Calculated properties

CuAl2 (copper dialuminide) in I4/mcm, In randomly substituted for Al, 6.2 defects per 100 lattice sites, i.e. 9% of the Al sublattice by r2SCAN on PBEsol geometries -> Fermi-level DOS per atom 0.31 states/(eV atom)